DFT results

| compound | case | method | min. nonbonded d(Mo···F), Mo in adsorbate, F in surface [Å] | largest change in Mo–F bond distance upon adsorption [Å] |
|---|---|---|---|---|
| MoF₆/fluorinated rutile-SnO₂(110) (F_t 4.7 nm⁻², F_br 4.7 nm⁻²) | molecular adsorbate, areal density 0.78 nm⁻² | r2SCAN+rVV10 | 3.42 | 0.011 |